DFT results

Compound & Case & Theory & Remark & Clamped-film piezoelectric coefficient d33,f along the film normal [pm/V] \\
\hline
Pca2₁ Hf0.5Zr0.5O2 with 6.25% La on cation sites, compensated by vacancies on 1.56% of O sites & (001) film at +3% biaxial strain, one quasi-random Hf15Zr15La2O63 cell, single domain, axis 1 the long one and 3 along the polarization as counted from fluorite & DFT-PBEsol & not checked against measurements & -9.63 \\